formula; symmetry; system; functional; remark; result
cubic Al4ScLa; F-43m; La-site Zr (Zr(La)), dopant: Zr, 25%; HSE06 hybrid DFT; -; D(E) averaged from about 0.4 eV below to about 0.4 eV above EF 0.417 states/eV per atom
Heusler MnCo2Si; Fm-3m; Ca substituting for Co, 1 in 16; DFT (PBEsol); -; "D(E) averaged from about 0.4 eV below to about 0.4 eV above EF 0.395 states/eV per atom; spin polarisation near the Fermi level 50.24 %; total spin magnetic moment of the cell 39 Bohr magnetons; maximum site-projected spin moment 3.021 Bohr magnetons"
Mg5GaSn; P4/mmm; Zn substituting for Ga, 1 in 8; DFT-LDA; doubtful; D(E) averaged from about 0.4 eV below to about 0.4 eV above EF 0.281 states/eV per atom
La2Ir5Ni5; Pmmm; Ag substituting for Ir (next to 4 Ir and 4 Ni), 20% Ag; DFT (PBEsol); -; D(E) averaged from about 0.4 eV below to about 0.4 eV above EF 1.044 states/eV per atom
orthorhombic Al4Cu2Rh; Cmmm; neutral Al antisite on the Rh site (Al(Rh)), 42 atoms/cell; r2SCAN meta-GGA; -; D(E) averaged from about 0.4 eV below to about 0.4 eV above EF 0.189 states/eV per atom
Sc2Ir; Fd-3m; -; sX-LDA; -; D(E) averaged from about 0.4 eV below to about 0.4 eV above EF 0.678 states/eV per atom
monoclinic IrHf2Si2; C2/m; Si-site Al (Al(Si)), on 1 of 12 sublattice sites; HSE06 hybrid DFT; -; D(E) averaged from about 0.4 eV below to about 0.4 eV above EF 0.254 states/eV per atom
orthorhombic WUB4; Cmmm; -; DFT (PBEsol); -; "D(E) averaged from about 0.4 eV below to about 0.4 eV above EF 0.806 states/eV per atom; spin polarisation near the Fermi level 12.68 %"
orthorhombic CuYMg; Pbcm; Mg-site In (In(Mg)), on 1 of 8 sublattice sites; SG4; -; D(E) averaged from about 0.4 eV below to about 0.4 eV above EF 0.694 states/eV per atom
tetragonal Cu4Ag5; I4/mmm; Cu-site Ni (Ni(Cu)) (8-fold site), dopant: Ni, 6.25%; HSE06 hybrid DFT; -; D(E) averaged from about 0.4 eV below to about 0.4 eV above EF 0.259 states/eV per atom
tetragonal Sn2Ag2Au; I4mm; -; DFT (PBEsol); -; D(E) averaged from about 0.4 eV below to about 0.4 eV above EF 0.364 states/eV per atom
orthorhombic Ni2IrHf5; Fmmm; neutral Ir vacancy (V(Ir)), 32 atoms/cell; r2SCAN meta-GGA; -; D(E) averaged from about 0.4 eV below to about 0.4 eV above EF 0.959 states/eV per atom
tetragonal Sn3CdTe4; P4/mmm; Sn-site Cu (Cu(Sn)) (site 1 of 2), on 1 of 12 sublattice sites; BEEF-vdW; -; D(E) averaged from about 0.4 eV below to about 0.4 eV above EF 0.291 states/eV per atom
monoclinic Nb2Ta2Ti3N7; Cm; neutral N vacancy (V(N)) (next to 3 Nb, 2 Ta and 1 Ti), 42 atoms/cell; HSE06 hybrid DFT; -; D(E) averaged from about 0.4 eV below to about 0.4 eV above EF 0.354 states/eV per atom
D019 Ir3Mo; -; Ir-site Y (Y(Ir)), on 1 of 18 sublattice sites; r2SCAN meta-GGA; -; D(E) averaged from about 0.4 eV below to about 0.4 eV above EF 0.692 states/eV per atom
orthorhombic Ru3NbTa2GeSi2; Amm2; -; AM05; -; D(E) averaged from about 0.4 eV below to about 0.4 eV above EF 0.658 states/eV per atom
hexagonal AlAg6Mg; P-6m2; neutral Ag vacancy (V(Ag)) (site 2 of 2), 24 atoms/cell; DFT (PBEsol); doubtful; D(E) averaged from about 0.4 eV below to about 0.4 eV above EF 0.322 states/eV per atom
hexagonal Zn3Rh2La; P6/mmm; -; BEEF-vdW; -; D(E) averaged from about 0.4 eV below to about 0.4 eV above EF 0.521 states/eV per atom
HfPdGe; P63mc; neutral Hf vacancy, 36-atom cell; TM; -; D(E) averaged from about 0.4 eV below to about 0.4 eV above EF 0.392 states/eV per atom
monoclinic Y4SiSeS2; P2/m; -; optB88-vdW; -; D(E) averaged from about 0.4 eV below to about 0.4 eV above EF 0.339 states/eV per atom
triclinic Mo2Zr2C3; P-1; C-site Cl (Cl(C)) (next to 3 Mo and 3 Zr), on 1 of 15 sublattice sites; r2SCAN meta-GGA; -; D(E) averaged from about 0.4 eV below to about 0.4 eV above EF 0.424 states/eV per atom
monoclinic ZrMnLi2Se4; P2/m; neutral Mn vacancy (V(Mn)), 32 atoms/cell; HSE06 hybrid DFT; not the ground state; "D(E) averaged from about 0.4 eV below to about 0.4 eV above EF 0.113 states/eV per atom; spin polarisation near the Fermi level 96.44 %; total spin magnetic moment of the cell 13 Bohr magnetons; maximum site-projected spin moment 4.419 Bohr magnetons"
orthorhombic ZnLa3O; Imma; neutral C interstitial (C(i)), 30 atoms/cell; DFT (PBEsol); doubtful: the cell, or its vacuum, may be too small for this result; D(E) averaged from about 0.4 eV below to about 0.4 eV above EF 0.741 states/eV per atom
monoclinic Cu2AgCo9; C2/m; -; OFR2; -; "D(E) averaged from about 0.4 eV below to about 0.4 eV above EF 1.083 states/eV per atom; spin polarisation near the Fermi level -75.26 %; maximum site-projected spin moment 1.882 Bohr magnetons"
orthorhombic AgNi7B4; Immm; closely spaced dopants; HSE06 hybrid DFT; -; D(E) averaged from about 0.4 eV below to about 0.4 eV above EF 0.352 states/eV per atom
hexagonal Pt3Mo; P63/mmc; -; optB88-vdW; -; D(E) averaged from about 0.4 eV below to about 0.4 eV above EF 0.828 states/eV per atom
hexagonal Pd4LaCaGe2; P-6m2; Ge-site Sn (Sn(Ge)), on 1 of 8 sublattice sites; r2SCAN meta-GGA; -; D(E) averaged from about 0.4 eV below to about 0.4 eV above EF 0.538 states/eV per atom
tetragonal Al2CoTi2; I4mm; neutral Al vacancy (V(Al)) (4-fold site), 25 atoms/cell; HSE06 hybrid DFT; -; D(E) averaged from about 0.4 eV below to about 0.4 eV above EF 0.539 states/eV per atom
La3Ir2PtSn3; P31m; Bi substituting for Sn, 1 in 9; optPBE-vdW; -; D(E) averaged from about 0.4 eV below to about 0.4 eV above EF 0.466 states/eV per atom
triclinic CdAuCs2O; P-1; -; r2SCAN+SOC; -; D(E) averaged from about 0.4 eV below to about 0.4 eV above EF 0.181 states/eV per atom
hexagonal GaHf5Sb3; P63/mcm; Sb-site Pb (Pb(Sb)), on 1 of 12 sublattice sites; HSE06 hybrid DFT; -; D(E) averaged from about 0.4 eV below to about 0.4 eV above EF 0.320 states/eV per atom
Ca2CuO3; Immm; -; HSE06 hybrid DFT; -; D(E) averaged from about 0.4 eV below to about 0.4 eV above EF 0.089 states/eV per atom